{"formula": "SnSiP3", "sg": "Pnma", "xc": "r²SCAN", "remark": "without LO-TO splitting", "highest zone-center phonon frequency [cm⁻¹]": 483}
{"formula": "CaPd3In2", "sg": "P63/mmc", "xc": "r²SCAN", "nearest neighbours (Pd–In) [Å]": 2.71, "nearest neighbours (Ca–Pd) [Å]": 3.05}
{"formula": "ZnVO3", "sg": "Cmcm", "xc": "r2SCAN+U", "remark": "without LO-TO splitting", "highest zone-center phonon frequency [cm⁻¹]": 981}
{"formula": "CuInSiTe4", "sg": "I-4", "xc": "r2SCAN+rVV10 and r2SCAN", "largest longitudinal e [C/m²]": 0.15, "largest longitudinal d [pC/N]": 3.4, "largest shear d [pC/N]": 10.9, "size of hydrostatic d [pC/N]": 0.0, "largest longitudinal g [mV m/N]": 32.3, "largest thickness coupling k2 [%]": 0.3}
{"formula": "Fe3Pd5", "sg": "Cmmm", "xc": "r²SCAN", "mean phonon frequency (Fe) [cm-1]": 164, "mean phonon frequency (Pd) [cm-1]": 146}
{"formula": "PbMgO3", "sg": "R3c", "case": "at 300 K", "xc": "r²SCAN", "lattice thermal conductivity (a) [W/(m K)]": 10, "lattice thermal conductivity (b) [W/(m K)]": 10, "lattice thermal conductivity (c) [W/(m K)]": 12}
{"formula": "double perovskite La2NiRuO6", "xc": "r2SCAN+U", "mean phonon frequency (La) [cm-1]": 125, "mean phonon frequency (Ni) [cm-1]": 222, "mean phonon frequency (Ru) [cm-1]": 250, "mean phonon frequency (O) [cm-1]": 381}
{"formula": "Ba2SrCaTe4", "sg": "P2/m", "case": "at 600 K", "xc": "r2SCAN+rVV10", "median free path (heat carriers) [nm]": 14, "median speed (heat carriers) [km/s]": 1.6, "median lifetime (heat carriers) [ps]": 7.8}
{"formula": "Ta2PdSe2S4", "sg": "C2/m", "xc": "r2SCAN+rVV10", "mean on site force constant (Pd) [N/m]": 188, "mean on site force constant (Ta) [N/m]": 283, "mean on site force constant (Se) [N/m]": 150, "mean on site force constant (S) [N/m]": 166}
{"formula": "Ca4V2O9", "sg": "P-3c1", "case": "conduction-band electrons", "xc": "r2SCAN+SOC", "remark": "The electrons are so heavy that they may hop rather than move in bands, which the calculation assumes", "Seebeck coefficient at 900 K (doping 1e+18 per cm³) [μV/K]": -866, "Seebeck coefficient at 900 K (doping 1e+19 per cm³) [μV/K]": -668, "Seebeck coefficient at 900 K (doping 1e+20 per cm³) [μV/K]": -469, "Seebeck coefficient at 900 K (doping 1e+21 per cm³) [μV/K]": -270}
{"formula": "ordered Hg0.5Zn0.5Te", "sg": "Pmn21", "case": "valence-band holes", "xc": "r2SCAN+SOC", "remark": "The undoped crystal's own electrons and holes change the coefficient by 10 μV/K or more up to 10¹⁸ per cm³ at 600 K and up to 10¹⁹ at 900 K, and the second set's often at heavier doping and lower temperature too. Those values, of which some even have their sign reversed, hang on the gap, and on giving electrons and holes the same relaxation time. r2SCAN usually makes a gap too narrow. HSE06 gives these bands a gap of 0.72 eV", "Seebeck coefficient at 600 K (doping 1e+18 per cm³) [μV/K]": 303, "Seebeck coefficient at 600 K (doping 1e+19 per cm³) [μV/K]": 292, "Seebeck coefficient at 600 K (doping 1e+20 per cm³) [μV/K]": 147, "Seebeck coefficient at 600 K (doping 1e+21 per cm³) [μV/K]": 53}
{"formula": "LuBi2O4I", "sg": "P4/mmm", "case": "at 300 K", "xc": "r²SCAN", "median speed (heat carriers along the best direction) [km/s]": 1.7, "median lifetime (heat carriers along the best direction) [ps]": 8.7}